Ag-Sn compound Ag8Sn3 (C2/m, monoclinic)
functional: PET-MAD-S 1.6 (machine-learned potential)
VRH shear modulus G: 14.87 GPa
aggregate Young's modulus Y (VRH): 41.79 GPa
ν_H: 0.405
isotropic aggregate V_P: 3.115 km s⁻¹
v_t (polycrystal): 1.245 km s⁻¹
elastic Debye temperature θ_D: 156.9 K

Ge2 Sb1 Se3 (P-1, triclinic)
functional: r2SCAN+rVV10
density of states N(E) averaged over approximately E_F ± 0.4 eV: 0.200 states/eV per atom

Pb5 S4 Se2 Sn1 (P-3m1, trigonal), (10-10) surface plane, 3.6 Å film
functional: MS2
valence band maximum below the vacuum level: 4.29 eV

Ti-Rh-In compound TiRh3In2 (P4/mmm, tetragonal), Nb_Ti center, 1 in 4
functional: r2SCAN
density of states N(E) averaged over approximately E_F ± 0.4 eV: 0.581 states/eV per atom

At2 Cd1, At_Cd^0 center in a sheet, 36-atom cell
functional: HSE12
valence band maximum below the vacuum level: 6.13 eV

As1 Cu1 Se2 (Pna2_1, orthorhombic), (100) surface plane, 11.4 Å film
functional: LDA
remark: doubtful: the cell's symmetry or starting geometry may have kept it from a lower structure
E_vac − E_CBM: 4.58 eV

Mg-Pt-Pd-Al compound MgPtPdAl (F-43m, cubic), (110) surface plane, 13.1 Å film
functional: r2SCAN
specific surface energy: 1.24 J m-2

TiCr2 (Fd-3m), V substituting for Ti, 1 in 8
functional: r2SCAN
substitutional energy: 0.32 eV